{"formula": "orthorhombic KO₆W₂", "sg": "Cmmm", "xc": "r²SCAN", "formation energy from the elements [eV per atom]": -2.30}
{"formula": "Ti2Ga5Ge", "sg": "P-4m2", "xc": "r²SCAN", "formation energy from the elements [eV per atom]": -0.37}
{"formula": "trigonal Bi₃CsHf₁₂In₃", "sg": "P3̄m1", "xc": "r2SCAN+rVV10", "formation energy from the elements [eV per atom]": -0.25}
{"formula": "triclinic AgLu₁₁O₂₈Ta₄", "sg": "P1", "case": "spin polarization neglected", "xc": "r2SCANh", "formation energy from the elements [eV per atom]": -3.45}
{"formula": "tetragonal IrRuY₂", "sg": "P4/mmm", "xc": "r²SCAN", "formation energy from the elements [eV per atom]": -0.59}
{"formula": "monoclinic BaN₄ScThZr", "sg": "P2/m", "xc": "r²SCAN", "formation energy from the elements [eV per atom]": -1.58}
{"formula": "rhombohedral H₅Li₄Na", "sg": "R3̄m", "xc": "r²SCAN", "formation energy from the elements [eV per atom]": -0.40}
{"formula": "rhombohedral Al₂N₄O₂Ti₃", "sg": "R3̄m", "xc": "r²SCAN", "formation energy from the elements [eV per atom]": -2.15}
{"formula": "rhombohedral Ca₇F₄₈Nb₈Pb", "sg": "R3m", "xc": "r²SCAN", "formation energy from the elements [eV per atom]": -3.54}
{"formula": "trigonal CuLuSSe", "sg": "P3m1", "xc": "GGA-PBEsol", "formation energy from the elements [eV per atom]": -1.27}
{"formula": "hexagonal DyGaMn", "sg": "P6̄2m", "xc": "r²SCAN", "formation energy from the elements [eV per atom]": -0.52}
{"formula": "tetragonal B₄Cr₅", "sg": "P4₂/mmc", "xc": "GGA-PBEsol", "formation energy from the elements [eV per atom]": -0.49}
{"formula": "trigonal Al₂O₆Te", "sg": "P3̄1m", "xc": "HSE06", "formation energy from the elements [eV per atom]": -2.13}
{"formula": "orthorhombic Cd₂Li₆Se₁₂Si₃Zn", "sg": "Pmn2₁", "xc": "r2SCAN+rVV10", "formation energy from the elements [eV per atom]": -0.96}
{"formula": "triclinic Ag₁₅Al₁₆InS₈Se₂₄", "sg": "P1", "xc": "HSEsol", "formation energy from the elements [eV per atom]": -0.77}
{"formula": "monoclinic AlAs₂Ca₃NaSe₂", "sg": "P2/m", "xc": "r2SCAN+rVV10", "formation energy from the elements [eV per atom]": -1.53}
{"formula": "monoclinic C₈Hf₄MgNb₆Sn₄", "sg": "P2/m", "xc": "r²SCAN", "formation energy from the elements [eV per atom]": -0.61}
{"formula": "monoclinic La₂O₁₁Si₂Ti₂", "sg": "C2/m", "xc": "r²SCAN", "formation energy from the elements [eV per atom]": -3.38}
{"formula": "orthorhombic Cs₂LiO₄P", "sg": "Pnma", "xc": "r²SCAN", "formation energy from the elements [eV per atom]": -2.44}
{"formula": "LaNiSi2", "sg": "Cmcm", "xc": "r²SCAN", "formation energy from the elements [eV per atom]": -0.83}
{"formula": "monoclinic CoNiSi₂", "sg": "P2₁", "xc": "GGA-PBEsol", "formation energy from the elements [eV per atom]": -0.63}
{"formula": "orthorhombic Ga₂Ir₃Mn₂", "sg": "Immm", "xc": "r²SCAN", "formation energy from the elements [eV per atom]": -0.43}
{"formula": "monoclinic As₂MgO₅", "sg": "P2₁/c", "xc": "r²SCAN", "formation energy from the elements [eV per atom]": -1.79}
{"formula": "CuAl5S8", "sg": "P4332", "case": "no spin", "xc": "r2SCAN+rVV10", "formation energy from the elements [eV per atom]": -1.13}
{"formula": "monoclinic CdCsInS₃", "sg": "C2/c", "xc": "r2SCAN+rVV10", "formation energy from the elements [eV per atom]": -1.07}
{"formula": "Ta4GeC2Sb2", "sg": "P-6m2", "xc": "r²SCAN", "formation energy from the elements [eV per atom]": -0.42}
{"formula": "rhombohedral GeO₄Zn₂", "sg": "R3̄", "xc": "r²SCAN", "formation energy from the elements [eV per atom]": -1.75}
{"formula": "tetragonal Al₂As₄CdGe", "sg": "I4̄", "xc": "r2SCAN+rVV10", "formation energy from the elements [eV per atom]": -0.34}
{"formula": "monoclinic CuMoO₅₆Ti₁₅Y₁₅", "sg": "C2", "xc": "r²SCAN", "formation energy from the elements [eV per atom]": -3.52}
{"formula": "monoclinic As₄S₃Se₃", "sg": "Cm", "xc": "r2SCAN+rVV10", "formation energy from the elements [eV per atom]": -0.12}
{"formula": "cubic LuN₄Zr₃", "sg": "Pm3̄m", "xc": "r²SCAN", "formation energy from the elements [eV per atom]": -1.97}
{"formula": "ZrN", "sg": "P63/mmc", "xc": "r²SCAN", "formation energy from the elements [eV per atom]": -1.89, "lab value": "ZrN (Fm-3m): formation enthalpy = -87 kcal/mol, or -1.89 eV/atom (298 K)"}